Calculated properties

[PET-OMAD-S (machine-learned potential)] GeBiSb₃Te₇ [P3m1] (remark: doubtful: it includes the strain energy of another functional's geometry): formation energy = -0.14 eV per atom
[DFT-PBE] Ga4N [P-43m] (remark: doubtful: it includes the strain energy of another functional's geometry): formation energy = 0.28 eV per atom
[DFT-PBE] MgCo₆Ga₆ [P6/mmm] (remark: doubtful: it includes the strain energy of another functional's geometry): formation energy = -0.15 eV per atom
[DFT-r2SCAN] CsNaPdI₂Br₄ [I-4m2]: formation energy = -1.09 eV per atom